First-principles data

Ta8ON11 in Pm, spin polarization neglected by r2SCAN meta-GGA → formation energy -1.4 eV atom⁻¹
Hf4C3O(201) surface in Cmmm by r²SCAN+rVV10 → surface energy γ 2.0 J/m2
Hf3Se(010) surface in Cmcm by r2SCAN meta-GGA → surface energy γ 1.4 J/m2
BaPdGe2 in Cmcm by r²SCAN+rVV10 → crystallographic density Dx 6.97 g/cm³, decomposition energy (negative if stable) 30 meV/atom, cohesion energy 4.36 eV atom⁻¹, N(EF) 0.57 per eV per atom
Mo2NiP(110) surface in C2/m by RPBE → Ead of H using RPBE -0.57 eV
Rb2SnO3 in Cmcm by HSE06 hybrid DFT → calculated Eg^dir 3.93 eV, calculated band gap with SOC 3.93 eV
Zr2Nb2Rh in I4/mmm by r2SCAN meta-GGA → volume 19 Å3/atom
Ti2SiN in P63/mmc by r2SCAN meta-GGA → B0 193 GPa
Fe3Si in Fm-3m, neutral Fe vacancy, Fe-rich by r2SCAN meta-GGA → formation energy E_f 0.6 eV
LaMg2Ag4 in I4/mmm by r2SCAN meta-GGA → crystallographic density Dx 7.05 g/cm³, decomposition energy (negative if stable) -15 meV/atom, cohesion energy 2.96 eV atom⁻¹, N(EF) 0.55 per eV per atom
Ba2ZrS4 in I4/mmm, (001) surface by r²SCAN+rVV10 → surface energy γ 0.5 J/m2
fluorite-type CuAl2 in Fm-3m by r2SCAN meta-GGA → net magnetization 0.0 μB per atom